First-principles data

We ran rev-vdW-DF2 on an ordered monolayer of the sulfonic acid C18H38O3S (R-SO3H → RSO3* + H*, R = octadecyl, H* on a surface anion) on rutile SnO<sub>2</sub>, clean (110) surface (3.11 molecules per nm², 2 per cell) (remark: this kind of calculation missed its lab check; sensitive to the slab's thickness; such changes were mostly too negative) and found that its coating-induced vacuum level shift without band bending is -1.26 eV.